non-crystalline Al2O3, reaction Al-O + HF → Al-F + H-O of one molecule with one Al-O bond, attack on the Al of an AlO5 unit at one 1.88 Å bond chosen for a low saddle point, leaving O shared by 3 Al at 94° and 131° to that bond | r²SCAN+rVV10 (remark: not checked against measurements; a learned potential made the glass; other bonds change too; the search is unsure in glasses with a metal) | encounter complex energy relative to the infinitely separated molecule and glass -0.62 eV